Calculated properties

With DD-RSH-CAM, we obtain for a C atom occupying a Zn lattice site (C_Zn) in zinc-blende ZnSe (space group F-43m) (remark: this charge state isn't settled) a d_min(C–Se), q = +2 of 2.02 Å, a distance of the C atom from the lattice site, charge +2 of 0.02 Å, a d_min(C–Se), q = +1 of 1.95 Å, a distance of the C atom from the lattice site, charge +1 of 0.42 Å, a d_min(C–Se), q = 0 of 2.19 Å and a distance of the C atom from the lattice site, charge 0 of 0.05 Å.
With DD-RSH-CAM, we obtain for a C atom occupying a Ge lattice site (C_Ge) in ordered GeSe0.75S0.25 (space group P-1) (ordered-alloy cell, site 2i, Se coordination number 3, mean interatomic distance to these Se atoms 2.55 Å) a d_min(C–Se), q = +2 of 1.85 Å, a distance of the C atom from the lattice site, charge +2 of 1.25 Å, a d_min(C–Se), q = +1 of 1.90 Å, a distance of the C atom from the lattice site, charge +1 of 1.05 Å, a d_min(C–Se), q = 0 of 2.01 Å and a distance of the C atom from the lattice site, charge 0 of 0.64 Å.